First-principles data

Task: estimate the r2SCAN+rVV10 result for amorphous Ta2O5 with OH (rearranged, 3.1 HF adsorbed per nm²) (cell area 1.27 nm²) (remark: from a provisional projection; one patch of a glass that a learned potential made).
Answer: ⟨ICOHP⟩ of intact O–Ta back bonds, before modification, surface O sites taking up 1 added H -6.59 eV and back-bond strength as mean ICOHP after modification, intact O–Ta bonds of surface O bonded to 1 added H -4.21 eV